Computed values

formula & theory & height h of Zr above the top atoms of the bare surface [Å] & off-site displacement of Zr [Å] & nearest-neighbor Zr–Si distance [Å] & nearest-neighbor Zr–Ti distance [Å] & AIM atomic charge q_Zr [e] & max. host atom displacement [Å] \\
\hline
Zr in place of one Ti atom 5.1 Å below the Si/Ti-terminated Ti5Si3(0001) surface & rev-vdW-DF2 & -5.09 & 0.08 & 2.62 & 3.15 & 0.93 & 0.10 \\